1. HBr-mediated Cd–Se bond scission in the CdSe model cluster Cd(OH)(H2O)2-SeH in water, microsolvated by 3 additional H2O, c(preassociated etchant) = 1 mol/L, entering ligand first adds to the metal center: ωB97M-V/SMD//B3LYP-D4 (remark: this method missed its lab check; the metal has fewer neighbors than in many solids, so may react far more easily than its film; the metal may hold too few waters; ωB97M-V's barriers on metals are below measured ones) gas-phase electronic energy component of the Gibbs free energy of activation at 25 °C 115.3 kJ/mol, solvation part of ΔG_act (continuum model, T = 25 °C) -61.2 kJ/mol, ZPE contribution to ΔG‡ at 25 °C -5.0 kJ/mol, thermal enthalpy correction to ΔG‡ (excluding ZPE) at 25 °C 0.6 kJ/mol, entropy term (-TΔS) of the free energy barrier at 25 °C -1.2 kJ/mol